First-principles data

crystal	symmetry	case	method	remark	result
monoclinic ZrO₂(1̄11), hydroxylated (4.5 bridging OH per nm²)	-	reaction RuCp2 → Ru(C5H5)* + C5H5* (RuCp2 = bis(cyclopentadienyl)ruthenium), 1.33 nm² slab cell, gas phase at 10 Pa	transition-state theory on rev-vdW-DF2//r2SCAN+rVV10	this method missed its lab check on sticking probabilities; the saddle may be that of another motion; with estimated vibrations	log10 of the rate constant of the reaction from the adsorbed state in s⁻¹ (250 °C) -8.3
the gas-phase reaction GaMe2(NHtBu) → GaMe2(NH2) + Me2C=CH2	-	-	ωB97M-V//PBE0-D3(BJ)	not checked against measurements	activation enthalpy at 298 K (one step) 291.4 kJ/mol; Gibbs energy of activation at 298 K and 1 bar (one step) 289 kJ/mol; Gibbs energy of activation at 500 K and 1 bar (one step) 289 kJ/mol; Gibbs energy of activation at 700 K and 1 bar (one step) 288 kJ/mol
reaction intermediate for Si–Sn bond cleavage by F⁻ in SiH₂(OH)-SnH₃ (SiGeSn cluster model) in aqueous solution	-	3 further explicit waters, etchant at 1 mol/L, direct path with no adduct; at this point: with the bond broken and a new group on the center	B3LYP-D4/C-PCM	-	Si-Sn distance (bond to the leaving group) 4.450 Å; Si-F distance (new bond) 1.635 Å; angle between the new bond and the bond to the leaving group 166 degrees
pristine Cu(111)	-	reaction Ru(EtCp)(dmpd) → Ru(dmpd)* + EtCp* (Ru(EtCp)(dmpd) = (2,4-dimethylpentadienyl)(ethylcyclopentadienyl)ruthenium), 0.88 nm² slab cell, gas phase at 10 Pa	transition-state theory on rev-vdW-DF2//r2SCAN+rVV10	this method missed its lab check on sticking probabilities; crowded by its periodic images; the product can fall back, so it assumes a further step that takes 1 s; the saddle covers only part of the step; with estimated vibrations	log10 of the net rate per site in s⁻¹, ignoring competing reactions (150 °C) -10.2; log10 of the net rate per site in s⁻¹, ignoring competing reactions (250 °C) -11.0; log10 of the net rate per site in s⁻¹, ignoring competing reactions (350 °C) -11.6; log10 of the net rate per site in s⁻¹, ignoring competing reactions (450 °C) -11.9
fluorite calcium fluoride	-	O-vacancy pair (OF–VF), charge 0, C2v symmetry, atom: the defect's O, with 4 Ca as neighbours	r2SCAN	-	single-atom (Einstein) wavenumber (stiffest axis, with all other atoms held) 460 cm-1; single-atom (Einstein) wavenumber (middle axis, with all other atoms held) 381 cm-1; single-atom (Einstein) wavenumber (softest axis, with all other atoms held) 359 cm-1
Al3Ni	Pnma	Al vacancy, site of multiplicity 8 and symmetry 1	RPBE + dilute-defect thermodynamics with r2SCAN vibrations	the same calculation in r2SCAN missed its lab check on diffusion in compounds	log10 of the equilibrium concentration per lattice site at 400 °C (stoichiometric crystal) -9.7; log10 of the equilibrium concentration per lattice site at 400 °C (0.2 at.% excess Al) -11.1; log10 of the equilibrium concentration per lattice site at 400 °C (0.2 at.% excess Ni) -8.7
amorphous multicomponent oxide with In, Ga and Zn cations in a mole ratio of 1:4:1	-	O atom (bonded to 1 In, 1 Ga and 1 Zn; 2.94 Å from the defect) at an O vacancy holding one H (charge +1; as H on metal; the missing O was bonded to 1 In and 2 Ga; nearest metals Zn at 2.0 Å, In at 2.3 Å, Ga at 2.7 Å, Ga at 3.1 Å and Ga at 3.4 Å)	r2SCAN	not checked against measurements; a learned potential made the glass; includes a lasting rearrangement of the glass; without the cell's charged background, about 0.2 eV higher per unit of positive charge; with the core hole its sign may differ	initial-state O 1s binding-energy shift (relative to its element's mean in the defect-free film) -0.12 eV; initial-state O 1s binding-energy shift (relative to the same atom without the defect) 0.20 eV
gas-phase reaction CH3CH(CH3)NCHCH3 → CH3CHNCHCH3 + CH3	-	-	rev-vdW-DF2//PBE0-D3(BJ)	not checked against measurements	reaction enthalpy at 298 K 301.6 kJ/mol